Simulation summary

HSEsol predicts that K₂ZnSb₂Te₅ [P2₁/m, no. 11] has an energy of formation of -0.5 eV/atom.

r²SCAN+rVV10 predicts that SrCrSnAs₂ [Pbcm, no. 57] has an energy of formation of -0.7 eV/atom.